At the PET-OMat-S (machine-learned potential) level, delta-HfN (biaxially strained by +2.4% in the (001) plane) (remark: without LO-TO splitting) shows an ω_max(Γ) of 494 cm-1.

At the PET-OMat-S (machine-learned potential) level, Fe3PtNi in P4mm (remark: without LO-TO splitting) shows an ω_max(Γ) of 274 cm-1.

According to PBEsol, YPtSb in F-43m (remark: without LO-TO splitting) has an ω_max(Γ) of 186 cm-1.

At the PET-OMat-S+D3(BJ) (machine-learned potential) level, trigonal HgZnS2 in P3m1, no. 156 (biaxially strained by -2.4% in the (0001) plane) (remark: without LO-TO splitting) shows an ω_max(Γ) of 339 cm-1.